baddeleyite (ZrO₂), Cu_Zr center, charge +1, spin 1, about C1 symmetry, nucleus: Zr with 7 O at 2.07 to 2.19 Å, 4.46 Å from the atom with the most spin by DFT-HSE06 (remark: not checked against measurements; a lower, rearranged state exists) → quadrupole coupling eQVzz/h of ⁹¹Zr -43.9 MHz, field-gradient asymmetry η 0.18
HfZrO₄ (Pc, no. 7), La_Hf center, polar orthorhombic phase, Hf and Zr in alternate (001) planes, charge 0, spin 1/2, about C1 symmetry, nucleus: Zr with 7 O at 2.03 to 2.27 Å, 2.27 Å from the atom with the most spin by DD-PBE0 on HSE06 geometries (remark: a lower, rearranged state exists; the defect's images may have set the spin's place) → quadrupole coupling eQVzz/h of ⁹¹Zr -33.3 MHz, net spin on the atom (in its Voronoi cell) -0.004 electrons
ZrSiO₄ (I4₁/amd, no. 141), V_Si center, charge -3, spin 1/2, about Cs symmetry, nucleus: Zr with 8 O at 1.91 to 2.37 Å, 4.52 Å from the atom with the most spin by DD-PBE0 on HSE06 geometries (remark: this charge is never the stable one; the sign means little, as η is near 1) → quadrupole coupling eQVzz/h of ⁹¹Zr -43.9 MHz